* SiF3-CH2SiH3 Si-C bond oxidation by aqueous H2O2 with F⁻, cluster model of SiC or SiCO, 3 further explicit waters, etchant at 1 mol/L, its parts already together, multistep oxidation: ωB97M-V/SMD//B3LYP-D4 (remark: this method missed its lab check; probably too high, as this functional overestimates saddles with a long O-O bond) Gibbs energy of the third transition state relative to the separated reactants (C-O forms, Si-C breaks and O-O breaks, 25 °C) 93.8 kJ/mol
* aqueous deprotonation reaction [Ru(C2H3O2)(H2O)5]⁺ → [Ru(C2H3O2)(OH)(H2O)4] + H⁺, ligand, in any protonation state: acetate: PBE0-D3(BJ)/SMD//B3LYP-D4 with 12 explicit outer waters (remark: the same calculation in ωB97M-V/SMD missed its lab check; the method's mean absolute error on like measurements is 2.2 log units) pKa value at 25 °C 8.9
* CH3CH(CH2)CH3 ligand loss from Al(CH3CH(CH2)CH3)F* to give AlF* and CH3CH(CH2)CH3* on the Al-terminated (100) surface of NiAl: rev-vdW-DF2 (remark: this method missed its lab check; the saddle has no imaginary mode on a rigid slab; the barrier may be too low, as DFT didn't follow the whole path) activation energy from the adsorbed reactant 0.38 eV
* β-ZrF4(100), ligand transfer F* + Al(CH3)2(OCH3) → OCH3* + AlF(CH3)2, which hands OCH3 to a top Zr atom (originally bonded to 6 F), 1.54 nm² cell: r²SCAN+rVV10 (remark: this method missed its lab check on barriers; a higher saddle may lie on the way; a lower path may exist; a more strongly bound state lies off this path) overall activation barrier including product desorption (maximum energy increase from any state to a subsequent one) 1.89 eV
* clean m-HfO2(-111), C atom (bonded to 3 H and C; 3.8 Å above the adsorbate-free surface's top heavy atom; one of 2 alike) of intact adsorbed SiH3(NiPr2), coverage 0.76 per nm²: r²SCAN ΔSCF on r²SCAN+rVV10 geometries (remark: not checked against measurements; at best metastable, as a reacted form is lower) ΔEB(C 1s) relative to C coordinated by 3 H and one C in SiH3(NiPr2) gas -0.61 eV, ΔBE_initial-state(C 1s) vs. C bonded to 3 H and C in SiH3(NiPr2)(g) 0.38 eV, C 1s final-state shift vs. C with 3 H and one C as nearest neighbors in SiH3(NiPr2) vapor -0.99 eV
* dissociation of adsorbed MoF6 into adsorbed MoF5 and F on CH3-precovered Mo(110) (3.6 CH3 per nm²), 1.12 nm² cell: harmonic transition-state theory on r²SCAN+rVV10//rev-vdW-DF2 (remark: the same calculation in rev-vdW-DF2 missed its lab check on clean surfaces' barriers; it may split as it lands; the saddle is mainly another motion than the bond's breaking; may be too fast, as any rise to the separated fragments isn't counted; further bonds break past the saddle) log10 k_fwd (s⁻¹) at 200 °C 6.9, log10 k_fwd (s⁻¹) at 300 °C 7.9, log10 k_fwd (s⁻¹) at 400 °C 8.6
* an extra O atom in amorphous W50Si20N30, in one cell, at the highest saddle of the easiest endless path, with nearby atoms Si 1.69, Si 1.99, W 2.04, W 2.46 Å away: r²SCAN (remark: a learned potential made the glass) imaginary vibrational wavenumber of the oxygen atom in a frozen host matrix, lowest of three modes 212 cm⁻¹, middle of the three O normal-mode frequencies in a rigid host 376 cm⁻¹, frequency of the highest of three localized O vibrations with the host held fixed 780 cm⁻¹
* clean, distorted cubic TaN(100) surface, surface Ta atom (bonded to 5 N, and to 2 C of the adsorbate; 0.6 Å below the adsorbate-free surface's top heavy atom; one of 2 alike) beside intact adsorbed benzene, coverage 0.65 per nm²: PBEsol ΔSCF on r²SCAN+rVV10 geometries (remark: its lab check passed, but had no case like this; the thin slab distorts; the surface is metastable, as it has a lower form; the slab is probably too thin, so it may be 0.4 eV off) Ta 4f7/2 chemical shift referenced to the substrate's own Ta 4f7/2 line -0.14 eV
* low-density a-InGaZnO4 model with ρ = 5.53 g·cm⁻³, Zn atom (neighbours O at 1.94, 1.95, 2.02 and 2.06 Å; nearest metal Ga at 3.03 Å; 3.72 Å from the defect) at an O vacancy holding one H (charge 0; as H on metal; the missing O was bonded to 4 In; nearest metals In at 2.2 Å, In at 2.3 Å, In at 2.6 Å, In at 2.7 Å and Ga at 3.6 Å): r²SCAN (remark: a learned potential made the glass; this form is never the stable one in HSE06) local s spin magnetization inside the PAW sphere 0.003 electrons, p spin population ρp inside the atom's PAW sphere 0.003 electrons, local d spin magnetization in the PAW sphere 0.002 electrons
* solid In(Me)3, molecular crystal, space group R3: rev-vdW-DF2 (remark: this method missed its lab check on differences between like compounds; melting and decomposition are ignored; this method overstates metal-organics' vapor pressures, on average over tenfold; this functional's sublimation energies depend on the pseudopotentials) common logarithm of the equilibrium vapor pressure in Pa at -75 °C -0.6
* α-cristobalite SiO2(101) with a single-silanol density of 4.9 nm⁻², band of the bend of OH bonded to Hf and Si (one mode per cell) at the reacting site after the step O-HfCl3* + H2 → O-HfHCl2* + HCl (earlier: HfCl4 binds at O-H and loses Cl as HCl), 1.6 nm² cell: rev-vdW-DF2 (remark: such values missed their lab check in r2SCAN+rVV10; the product may have lower forms) harmonic wavenumber 1086 cm⁻¹
* the intermediate in the aqueous cleavage of the Ti-O bond of Ti(OH)3-OTi(OH)3 (a cluster model of TiO2) by HF, 6 further explicit waters, etchant at 1 mol/L, a path on which the metal first binds the new group; at this point: with the bond whole and a new group other than water on the metal: ωB97M-V/SMD//B3LYP-D4 Wiberg index of the scissile Ti–O bond to the leaving group 0.93, intrinsic atomic orbital partial charge on the central titanium atom 1.52 e, intrinsic atomic orbital (IAO) charge of the departing oxygen -0.72 e, Wiberg bond index (WBI) for the new Ti-F bond 0.64
* bare GaN(10-10), band of the symmetric C-H stretch of CH3 bonded to Si (the higher in wavenumber of 2 such; 2 modes per cell) at the reacting site after the step SiMe3(NMe2) → SiMe3* + NMe2*, 1.0 nm² cell: GGA-PBEsol (remark: not checked against measurements; the product may have lower forms; rough, from few k-points) IR intensity per cell summed over both in-plane directions 28 km/mol
* Ti3SiC2 (titanium carbosilicide) [P6_3/mmc, hexagonal], Sn in an interstitial position (Sn(i)): optB86b-vdW on r²SCAN geometries (remark: not checked against measurements; it pushes an atom of Si off its site) heat of solution of Sn from bulk tin 1.70 eV
* hexagonal lanthanum sesquioxide [P-3m1, trigonal], Y on the La site (Y(La)), charge +1, spin 1/2, about C1 symmetry, nucleus: Y with 7 O at 2.19 to 2.92 Å, part of the defect, 2.92 Å from the atom with the most spin: DD-PBE0 on HSE06 geometries net unpaired spin inside the atomic Voronoi polyhedron -0.004 electrons
* CH3O(ads) on Ni2Al3(10-11) with Al termination: r²SCAN+rVV10//rev-vdW-DF2 (remark: the same calculation in rev-vdW-DF2 missed its lab check) ΔE_form with CH4, H2O and H2 gases as the energy reference -0.79 eV
* 4H-carborundum, Ti–Be defect pair (Ti(Si)–Be(Si)), on the hexagonal site of Si and the quasi-cubic site of Si, net spin 2 μB at charge 0 and 1 μB at charge -1: r²SCAN + one-dimensional multiphonon theory with HSE06 coupling (remark: the spin is unsure; the carrier changes its orbital on the way; from an extrapolated curve; near or past the s-wave limit, so it only shows fast capture; such values missed their lab check badly, and real capture can be far faster) hole capture cross section by direct multiphonon emission at 300 K for the defect in charge state -1 5.3e-13 cm²
* 3C-gallium monophosphide, H–vacancy defect pair (H(i)–V(P)), charge +1, spin 1/2, about Cs symmetry, nucleus: Ga with 4 P at 2.36 Å, 3.86 Å from the atom with the most spin: DD-PBE0 on HSE06 geometries (remark: this charge is never the stable one; the isotropic part lacks core polarization) Fermi contact term for ⁶⁹Ga 82.5 MHz, ⁶⁹Ga anisotropic hyperfine parameter b (A∥ = a + 2b) 4.97 MHz
* zinc-blende aluminium antimonide, vanadium on the Al site, with the pure elements as reservoirs: r²SCAN+rVV10 with HSE06 band edges (remark: not checked against measurements) formation energy ΔEf with the Fermi level at the center of the bandgap 1.30 eV, defect charge state q (EF at midgap) 0.00 e
* a-InZnO (In:Zn = 1:2), O atom (bonded to 1 In and 3 Zn; 2.60 Å from the defect) at an O vacancy holding two H (charge 0; as two H on metals; the missing O was bonded to 1 In and 3 Zn; nearest metals Zn at 1.8 Å, In at 1.8 Å, Zn at 2.2 Å, Zn at 2.7 Å and In at 3.2 Å): LAK on r²SCAN geometries (remark: such values missed their lab check; a learned potential made the glass) ¹⁷O quadrupole coupling constant (C_Q) 3.41 MHz
* Ti diffusion along the coincidence interface of Mo(110) with Si-terminated 3C-SiC(111), matched at 6:5 surface cells, rotated by 19.5°, SiC strained by 2.3% and 0.2%: r²SCAN (remark: this method missed its lab check; an idealized interface) E(substitutional Ti) − E(most stable Ti state there) 0.00 eV, ΔE_int for Ti (interstitial or interstitialcy, relative to the most stable Ti state there) 1.81 eV
* free-standing Hf0.5Zr0.5O2 slab (parent phase: monoclinic P21/c, orientation: (110), cation layers: 8), Hf and Zr in alternate planes, with 1 × (O replaced by 2 Cl) on each face per 38 Å² cell: r²SCAN+rVV10 (remark: not checked against measurements) cation layer 7 effective coordination number (layers numbered from the higher-vacuum-level side) 6.7, cation layer 8 effective coordination number (layers numbered from the higher-vacuum-level side) 5.8
* beta-gallium sesquioxide [C2/m, monoclinic], Be–Al defect pair (Be(Ga)–Al(Ga)), charge 0, spin 1/2, on the Ga site with 4 O at a mean 1.84 Å and the Ga site with 6 O at a mean 2.00 Å, about C1 symmetry, nucleus: O with 1 Be at 1.60 Å and 2 Ga at 1.83 to 1.94 Å, 2.7 Å from the atom with the most spin, the higher in isotropic coupling's size of 2 such: r²SCAN on HSE06 geometries (remark: in a test radical the isotropic part was over 25% off the all-electron value) isotropic ¹⁷O hyperfine constant A_iso -5.43 MHz, anisotropic part b of the ¹⁷O hyperfine interaction (A∥ = a_iso + 2b) -6.91 MHz
* gaseous Pt(CO)2(NMe3), name: dicarbonyl(trimethylamine)platinum: ωB97M-V without VV10//ωB97X-D3(BJ) total dipole moment 5.39 D
* NO on ruthenium(0001) with a Me-amd precoverage of 3.1 per nm², 1.59 nm² cell, Me-amd: N,N'-dimethylacetamidinate: RPBE//rev-vdW-DF2 (remark: the same calculation in rev-vdW-DF2 missed its lab check on clean surfaces; the layer rearranges into a higher form than its reference, and a lower one may exist; the clean surface's cell may differ in width) ΔΔE_ads vs. clean surface (positive = weaker binding) 0.39 eV
* MoO2Br2* + SiH3* -> MoO2Br* + SiH3Br* on Si-terminated Mo5Si3 (110): optB88-vdW//rev-vdW-DF2 (remark: this method puts whole depositions too far uphill) ΔE_rxn (species adsorbed separately) 0.28 eV
* gas-phase proton-transfer reaction TaH2(CH3O)3 + H2 → TaH3(CH3O)2 + CH3OH: CCSD(T)//ωB97X-D3(BJ) (remark: the same calculation in ωB97M-V missed its lab check on activation energies; the saddle lies below the separated products; its basis overbinds saddles with such heavy atoms, so the barrier is probably too low) Δ‡H at 298 K (singlet PES, referenced to separated reactants) 109.4 kJ mol⁻¹
* wurtzite AlN [P63mc], C on N's site next to a vacancy of Al, net spin 1 μB at charge +3 and 0 μB at charge +2: HSE06 + one-dimensional multiphonon theory (remark: it has rearranged away from the named sites; the same atoms are lower as another defect; an unsure charge correction; the carrier moves to other atoms on the way, and a lower barrier may exist; the repulsion is overstated; such values missed their lab check badly, and real capture can be far faster) hole capture cross section by direct multiphonon emission at 300 K for the defect in charge state +2 9.7e-21 cm², hole capture cross section by direct multiphonon emission at 150 K for the defect in charge state +2 2.3e-22 cm², hole capture cross section by direct multiphonon emission at 450 K for the defect in charge state +2 5.4e-20 cm², Cp (300 K, direct multiphonon capture, defect charge q = +2 before capture) 9e-14 cm³/s, local Arrhenius activation energy of the cross-section for capturing a hole at charge +2, near 300 K 0.12 eV
* amorphous In-Ga-Zn oxide (In:Ga:Zn = 4:1:1), In atom (bonded to 5 O; 2.58 Å from the defect) at interstitial H (charge -1; as a hydroxyl; nearest metals In at 2.4 Å, Ga at 2.5 Å, In at 2.5 Å, In at 2.6 Å and Zn at 2.7 Å): r²SCAN (remark: not checked against measurements; a learned potential made the glass; it may ionize in a larger cell; metals trap two of the electrons, and in HSE06 such forms are almost never as stable as charge +1; includes a lasting rearrangement of the glass; without the cell's charged background, about 0.2 eV higher per unit of positive charge; with the core hole its sign may differ) In 1s binding energy shift without final-state effects, relative to the In average in the defect-free film 0.34 eV, initial-state In 1s core-level shift (CLS) from the same atom's binding energy in the pristine structure 0.31 eV
* amorphous mixed oxide of indium, gallium and zinc in the atomic proportions 1:4:1, O atom (bonded to 2 Ga and 1 Zn at 1.84 to 1.97 Å), defect-free, quenched sample 8: HSE06 on r²SCAN geometries (remark: such values missed their lab check; a learned potential made the glass; the sign means little, as η is near 1) ¹⁷O quadrupole coupling constant (C_Q) -4.91 MHz
* gas-phase ion-pair formation e⁻ + As(NMe2) → As⁻ + NMe2⁺ (rearranged) + e⁻: r²SCAN-D4//ωB97X-D3(BJ) (remark: not checked against measurements; a ground state's spin is unsure) Eth (thermochemical, 0 K) 7.29 eV
* amorphous mixed oxide of indium, gallium and zinc in the atomic proportions 3:1:2, Zn atom (bonded to 4 O; 3.93 Å from the defect) at interstitial H (charge +1; as a hydroxyl; nearest metals In at 2.4 Å, In at 2.4 Å, Ga at 2.4 Å, Zn at 2.6 Å and Zn at 3.2 Å): r²SCAN (remark: not checked against measurements; a learned potential made the glass; without the cell's charged background, about 0.2 eV higher per unit of positive charge; with the core hole its sign may differ) Zn 1s binding energy shift without final-state effects, relative to the Zn average in the defect-free film 0.30 eV, initial-state Zn 1s core-level shift (CLS) from the same atom's binding energy in the pristine structure 0.04 eV